Computed values

Formula  Case  Theory  Remark  Result
*SiH2I2 → *SiH2I + *I over Mo(111)  -  r2SCAN+rVV10//rev-vdW-DF2  the same calculation in rev-vdW-DF2 missed its lab check; it probably has a faster way to split; no saddle, as the path falls straight to the products; a reactant or product has no intact minimum; further bonds break past the saddle  maximum energy along the proposed reaction path, relative to the adsorbed reactant 0.26 eV; barrier along the proposed path, relative to the gas-phase reactant -1.11 eV
reaction Ru(cyclo[CH2CHCHCHCHCH])(cymene)* → Ru(cymene)* + cyclo[CH2CHCHCHCHCH]* on Ru(0001)  cymene: p-cymene  optB88-vdW//rev-vdW-DF2  the same calculation in rev-vdW-DF2 missed its lab check; the barrier may be far too high, as the path may not begin at the reactant's lowest pose; no saddle, as the path falls straight to the products  maximum energy along the proposed reaction path, relative to the adsorbed reactant 0.85 eV